DFT results

LaRh2Ir in R-3m
functional: r2SCAN
ΔE_f: -0.53 eV/atom

tetragonal Ti5Zn2Ga in #139
functional: r2SCAN
product of resistivity and electron mean free path along the least favourable axis: 34.9 ×10⁻¹⁶ Ω m²
current spin polarisation P: 1 %

monoclinic Sc5TiGa6 in #12
functional: r2SCAN
free-carrier plasma frequency: 3.20 eV
square root of the mean-square Fermi velocity: 3.87 ×10⁵ m/s
resistivity–mean free path product (ρλ): 22.2 ×10⁻¹⁶ Ω m²
lowest Drude plasma frequency: 2.54 eV
plasma frequency along the direction where it is highest: 3.57 eV
product of bulk resistivity and mean free path (ρ_0λ) along the optimal axis: 17.8 ×10⁻¹⁶ Ω m²

Ti3Ir2Si3 in Cmcm
functional: r2SCAN
DOS at the Fermi level: 0.60 per eV per atom